Computed values

| crystal | case | functional | remark | integrated IR absorption intensity per cell, polarised along the surface normal [km/mol] |
|---|---|---|---|---|
| (101) surface of α-cristobalite SiO<sub>2</sub> with 4.9 Q³ silanols/nm² | band of the torsion of OH bonded to Si (one mode per cell) at the reacting site after the step O-H* + HfCl4 → O-HfCl3* + HCl, 1.6 nm² supercell | rev-vdW-DF2 | not checked against measurements; the product may have lower forms | 2.9 |
| (2×1)-reconstructed Si(100) surface with each dimer capped by one NH<sub>2</sub> and one H and all NH<sub>2</sub> on the same side of the row | band of the wag of NH2 bonded to Hf and Si (one mode per cell) at the reacting site after the step N-H* + HfCl4 → N-HfCl3* + HCl, 1.2 nm² supercell | PBEsol | not checked against measurements; the product may have lower forms | 19 |